| Compound | Space group | System | Functional | Remark | Surface energy σ [J/m2] |
|---|---|---|---|---|---|
| (111) cubic YSn<sub>3</sub> surface | - | 13.4 Å thick layer | DFT (PBE) | doubtful: it includes the strain energy of another functional's geometry | 0.4 |
| (010) MoPt2-type VPt<sub>2</sub> surface | - | 7.6 Å thick layer | DFT-LDA | doubtful: it includes the strain energy of another functional's geometry | 3.2 |
| Mg3ZnO4 | I4/mmm | (100) surface, 4.3 Å film | DFT (PBE) | - | 0.8 |
| HfZrO4 | Pc | (010) surface, 5.0 Å film | DFT-LDA | - | 2.1 |
| (110) As2 Ni1 Te2 Zn1 surface | Pmn2<sub>1</sub> | 8.2 Å thick layer | DFT (PBEsol) | - | 0.4 |
| Pb3CdTe4 | C2/m | (100) surface, 14.6 Å film | DFT (PBE) | doubtful: it includes the strain energy of another functional's geometry | 0.3 |
| (001) monoclinic GaAlO<sub>3</sub> surface | - | 5.6 Å thick layer | MACE-MPA-0 (machine-learned potential) | - | 1.8 |
| (11-20) Al1 As2 In4 P3 surface | R3m | 8.3 Å thick layer | DFT (PBE) | doubtful: it includes the strain energy of another functional's geometry | 0.5 |
| (110) Mo6 W1 surface | C2/m | 4.3 Å thick layer | PET-OMat-S (machine-learned potential) | - | 2.9 |
| (100) Cu2 La1 Si2 surface | I4/mmm | 8.2 Å thick layer | rSCAN | doubtful: it includes the strain energy of another functional's geometry | 1.5 |
| (11-20) molybdenum monophosphide surface | P-6m2 | 8.0 Å thick layer | PET-OMat-S (machine-learned potential) | - | 2.3 |
| (100) iron dichloride surface | P4<sub>2</sub>/mnm | 5.9 Å thick layer | DFT-LDA | not the ground state | 0.3 |